First-principles data

| crystal | case | method | remark | s-electron gain inside the atomic sphere vs. the same atom with no defect |
|---|---|---|---|---|
| InGaZnO<sub>4</sub> quenched into the amorphous state at 270 K ps⁻¹ | In atom (with a share of the trapped electrons; neighbours O at 2.05, 2.19, 2.25 and 2.27 Å; nearest metal Zn at 2.93 Å; 1.76 Å from the defect) at an O vacancy (charge 0; the missing O was bonded to 2 In and 1 Zn; nearest metals Zn at 1.7 Å, In at 1.8 Å, In at 2.3 Å, Ga at 3.2 Å and Ga at 3.2 Å) | DFT (r2SCAN) | a learned potential made the glass | 0.10 |